Sc2Hf3BP3 (P63/mcm), (10-12) surface; DFT (PBEsol); surface energy 1.57 J/m²
Co7ZnB4(011) (Amm2); r2SCAN meta-GGA; surface energy 2.67 J/m²